DFT results

an O vacancy with added F near the interface of amorphous HfO2 on amorphous InGaZn4O7, 0.2 Å into the amorphous HfO2 from interface 1 by hybrid DFT (HSE06) (remark: one site in one model; includes a wider rearrangement of the stack; the defect moves or rebonds away from this site; its depth differs with its charge; not checked against measurements) => energy released on binding a free F atom, with the defect in charge state +1 both before and after 6.83 eV
oxygen-vacancy–fluorine complex near the interface of amorphous-SiO2-capped monolayer MoS2, within non-crystalline SiO2, 1.8 Å from interface no. 1 by r2SCAN+rVV10 (remark: one site in one model; includes a wider rearrangement of the stack; not checked against measurements) => energy released on binding a free F atom, with the defect in charge state +1 both before and after 7.00 eV, energy released on binding a free F atom, with the defect in charge state 0 both before and after 5.11 eV, Eb (>0 bound, free F atom reference) with EF at the VBM of ML MoS2 6.01 eV, Eb (>0 bound, free F atom reference) at midgap EF in ML MoS2 5.62 eV, energy to remove the bound F as a free atom, with EF at the CBM of monolayer MoS2 5.11 eV
N on O's site with added F near the interface of amorphous SiO2 on amorphous InGaZnO4 (model 2), within non-crystalline InGaZnO4, 1.5 Å from interface no. 1 by hybrid DFT (HSE06) (remark: one site in one model; not checked against measurements) => energy released on binding a free F atom, with the defect in charge state -1 both before and after 4.03 eV, binding energy Eb referenced to an isolated F atom, positive for a bound state, for the Fermi level at the conduction band minimum of amorphous InGaZnO4 3.88 eV
N_O + F near the interface of amorphous HfO2 on amorphous In2O3, within non-crystalline In2O3, 0.6 Å from interface no. 1 by DFT (r2SCAN) (remark: one site in one model; its depth differs with its charge; not checked against measurements) => energy released on binding a free F atom, with the defect in charge state -1 both before and after 3.96 eV